First-principles data

Calculations on the (001) surface of In2Au6Pd (space group C2/m) (slab thickness = 8.0 Å) with r2SCAN+SOC yield a work function Φ of 5.0 eV.
Calculations on the (010) surface of RuNi5Al6 (space group Cmmm) (18.4 Å film) with OFR2 yield a work function Φ of 4.8 eV.
Calculations on the (10-11) surface of Sn4CuPd2 (space group R-3m) (slab thickness = 11.0 Å) with r2SCAN meta-GGA yield a work function Φ of 4.4 eV.
Calculations on the (100) surface of Pt2FeW (space group I4/mmm) (slab thickness = 7.5 Å) with vdW-DF-C09 yield a work function Φ of 4.8 eV.